First-principles data

orthorhombic Pca2_1 HfO₂:Zr with Zr on 50% of cation sites and the dopants put into adjacent cation planes in turn, the planes normal to the polar phase's c axis, stress-free, Hf16Zr16O64 cell; r2SCAN+rVV10; εr^S (static, mean) 22.9; static dielectric constant along the long a axis at fixed strain 20.0; εb at fixed strain (static) 24.9; polar-axis (c) static dielectric constant, strain-clamped 23.7